When Zn(C₂H₅)F/Ru(0001) is calculated with rev-vdW-DF2 (remark: this method missed its lab check), the adsorption energy (negative if bound) is -1.47 eV and the formation energy (against Zn(s), CH4(g), HF(g) and H2(g)) is 0.30 eV.
We ran PBE0-D3(BJ)//ωB97X-D3(BJ) on the gas-phase dissociative electron attachment e⁻ + Se(NMe2) → Se + NMe2⁻ (remark: not checked against measurements) and found that its thermochemical threshold energy at 0 K is 2.12 eV.
We ran LAK with a full core hole on r2SCAN geometries on the O atom (of those within 4 Å) whose 1s level changes most at an O vacancy (charge 0) in a-InGaO (In:Ga = 3:1) (remark: such values missed their lab check; a learned potential made the glass; some sites may ionize in a larger cell; some sites aren't minima in HSE06; some sites include a lasting rearrangement of the glass) and found that its shift of the centroid of the O K-edge absorption (relative to the same atom without the defect, mean over 14 sites) is 0.00 eV, its shift of the centroid of the O K-edge absorption (relative to the same atom without the defect, lowest of 14 sites) is -0.33 eV, its shift of the centroid of the O K-edge absorption (relative to the same atom without the defect, highest of 14 sites) is 0.36 eV, its scatter (1σ) of the shift of the centroid of the O K-edge absorption (over 14 sites) is 0.18 eV, its shift of the centroid of the O K-edge absorption (relative to the same atom without the defect, mean over the 5 sites where it's bonded to 2 In and 1 Ga) is 0.06 eV and its shift of the centroid of the O K-edge absorption (relative to the same atom without the defect, mean over the 4 sites where it's bonded to 3 In) is 0.01 eV.
We ran HISS on V_O near the a-HfO₂/a-InGaZnO₄ interface (2.7 Å from interface 1 in a-InGaZnO₄, coordinated by 1 Ga, 1 In and 1 Zn) (remark: one site in one model; a metastable level in HSE06; the glass itself may hold the carrier; the same calculation in HSE06 missed its lab check) and found that its transition level above valence band of amorphous InGaZnO4 (+1/0) is 3.13 eV.